First-principles data

- RuCl2(CO)3 adsorbed on Ru/Si-terminated CsCl-type RuSi(110) precovered with 5.1 Cl per nm², 0.97 nm² cell: rev-vdW-DF2 (remark: the surface itself rearranges; an adsorbed state may be short-lived) max. Ru-Cl bond length (adsorbate) 2.52 Å